Simulation summary

| Compound | Space group | Case | Method | Remark | Result |
|---|---|---|---|---|---|
| Hf1 O4 Zr1 | Pc | fluorine–titanium complex (F_O–Ti_Hf), polar orthorhombic phase, Hf and Zr in alternate (001) planes, charge +2, spin 1/2, on the O site with 1 Hf and 2 Zr at a mean 2.11 Å, about C1 symmetry, nucleus: Zr with 7 O at 2.02 to 2.36 Å, 2.36 Å from the atom with the most spin | HSE06 hybrid DFT | not checked against measurements | quadrupole interaction constant eQV_zz/h for zirconium-91 -45.8 MHz; asymmetry parameter of the electric-field-gradient (EFG) tensor 0.46 |
| (001)-oriented anatase TiO2 after surface hydroxylation (4.7 × 10¹⁴ terminal OH groups/cm²) | - | surface Ti atom (bonded to 5 O, and to O of the adsorbate; 1.6 Å below the adsorbate-free surface's top heavy atom) beside intact adsorbed O3, surface coverage 0.78 nm⁻² | HSE06 ΔSCF on r²SCAN+rVV10 geometries | the real surface's full reconstruction is left out; its calibration, in a metal, may not carry over; less sure for a transition metal in a compound | BE(Ti 2p3/2) relative to E_vac of the surface prior to adsorption (single-line experimental calibration) 463.76 eV |